* WSSe, isolated sheet: DFT-LDA (remark: doubtful) ionisation energy 5.36 eV
* AlBAs2 (space group R3m), (11-20) surface, 9.1 Å thin film: HSE06 hybrid DFT ionisation energy 5.32 eV